Within r2SCAN meta-GGA, Zn₆Ru₂CdCa₃ in R3m, rhombohedral is found to have a density of states within about 0.4 eV of the Fermi energy of 0.401 states/eV per atom, a maximum zone-centre vibrational frequency of the computational cell of 233.6 cm⁻¹ and a Ca₂RuZn₃–Cd₂RuZn₃ mixing energy (R3̄m endmembers as reference) of -31.41 meV/atom. Within DFT (PBEsol), GaNi₄Zr in F4̄3m, cubic is found to have a density of states within about 0.4 eV of the Fermi energy of 0.809 states/eV per atom, an isotropic shear modulus μ (Hill approximation) of 67.28 GPa, an aggregate Young's modulus Y (VRH) of 180.7 GPa, an elastic stiffness coefficient c11 of 259.4 GPa, an elastic stiffness coefficient c12 of 158.2 GPa and an elastic stiffness coefficient c44 of 81.41 GPa. Ba2Ga2AlSi in P-4m2 was studied in vdW-DF2, where its density of states within about 0.4 eV of the Fermi energy equals 0.409 states/eV per atom. Cd₃MgBa₂Ge₄ in C222, orthorhombic was studied in r2SCAN meta-GGA, where its density of states within about 0.4 eV of the Fermi energy equals 0.280 states/eV per atom, its isotropic shear modulus μ (Hill approximation) equals 31.45 GPa, its aggregate Young's modulus Y (VRH) equals 78.34 GPa, its maximum zone-centre vibrational frequency of the computational cell equals 240.0 cm⁻¹, its BaMg₂Ge₂–BaCd₂Ge₂ mixing energy (I4/mmm endmembers as reference) equals -5.062 meV/atom and its VRH Poisson's ratio equals 0.245. Ga3AlNSb3 in Pm was studied in r2SCAN+D4, where its density of states within about 0.4 eV of the Fermi energy equals 0.141 states/eV per atom. Zn₃Pd₃ScMg₅ in Imm2, orthorhombic was studied in HSE06 hybrid DFT, where its density of states within about 0.4 eV of the Fermi energy equals 0.327 states/eV per atom. Ge₂Nb₄GaSiSb₄ in I4̄2m, tetragonal was studied in r2SCAN-L, where its density of states within about 0.4 eV of the Fermi energy equals 0.281 states/eV per atom and its GeNb₂SiSb₂–GeNb₂GaSb₂ mixing energy (P4̄m2 endmembers as reference) equals -8.329 meV/atom. In₂AuPd in P3̄m1, trigonal was studied in r2SCAN meta-GGA, where its density of states within about 0.4 eV of the Fermi energy equals 0.393 states/eV per atom.